First-principles data

At the ωB97X-D3(BJ) level, the bimolecular gas-phase exchange MoOF4 + SiH2I2 → MoOF3I + SiH2FI shows a new Mo–I bond length in the first product of 2.60 angstrom, a Mayer bond index for the Mo-I bond formed in the first product of 1.21, a Mo Hirshfeld charge (first product) of 0.98 e, a distance between the newly bonded Si and F atoms in the second product of 1.60 angstrom, a MBO of the newly formed Si–F bond in product 2 of 1.11 and a Hirshfeld charge of the silicon atom in the second product of 0.39 e.